First-principles data

gas-phase dissociation GaMe2(OtBu)⁺ → GaMe2⁺ + OtBu by ωB97M-V//ωB97X-D3(BJ) (remark: not checked against measurements) → dissociation energy at 0 K 1.50 eV
removal of one neutral sulfur atom from MoO2S⁺ in vacuum to leave MoO2⁺ by ωB97M-V//ωB97X-D3(BJ) (remark: not checked against measurements) → dissociation energy at 0 K 3.12 eV
gas-phase dissociation GaH2Me⁺ → GaH2 + CH3⁺ by ωB97M-V//ωB97X-D3(BJ) (remark: not checked against measurements) → dissociation energy at 0 K 3.64 eV
gas-phase dissociation MgH(iPr)⁻ → MgH⁻ + iPr by ωB97M-V//ωB97X-D3(BJ) (remark: not checked against measurements) → dissociation energy at 0 K 1.45 eV
gas-phase dissociation Al(SiMe3)Cl2⁻ → Al(SiMe3)Cl⁻ + Cl by ωB97M-V//ωB97X-D3(BJ) (remark: not checked against measurements) → dissociation energy at 0 K 4.35 eV
the gas-phase dissociation MoCl2(CO)⁻ → MoCl(CO)⁻ + Cl by ωB97M-V//ωB97X-D3(BJ) (remark: not checked against measurements) → dissociation energy at 0 K 4.69 eV
the gas-phase dissociation Ge(OH)3⁺ → Ge(OH)2 + OH⁺ by ωB97M-V//ωB97X-D3(BJ) (remark: not checked against measurements) → dissociation energy at 0 K 7.28 eV
gas-phase dissociation Pt(O2CH)⁺ → Pt + O2CH⁺ (rearranged) by ωB97M-V//ωB97X-D3(BJ) (remark: not checked against measurements; a ground state's spin is unsure) → dissociation energy at 0 K 2.01 eV
gas-phase dissociation PtMe2⁺ → PtMe + CH3⁺ by ωB97M-V//ωB97X-D3(BJ) (remark: not checked against measurements; includes a large, rough spin-orbit shift) → dissociation energy at 0 K 3.97 eV
gas-phase unimolecular decomposition of the CF3NF2 cation to the CF3 cation and neutral NF2, parent molecule: pentafluoromethylamine by ωB97M-V//ωB97X-D3(BJ) (remark: not checked against measurements) → dissociation energy at 0 K 0.41 eV
the gas-phase dissociation InH2(SMe)⁺ → InH(SMe) + H⁺ by ωB97M-V//ωB97X-D3(BJ) (remark: not checked against measurements) → dissociation energy at 0 K 8.00 eV
the gas-phase dissociation AlCl(OH)⁻ → AlCl + OH⁻ by ωB97M-V//ωB97X-D3(BJ) (remark: not checked against measurements) → dissociation energy at 0 K 3.55 eV